First-principles data

Crystal; Symmetry; Theory; Mean distance from the K site to its 4 nearest neighbours [Å]
K2Al2Se3Te; C2; r²SCAN; 3.320
K3TaSe3S; Cm; HSE06; 3.378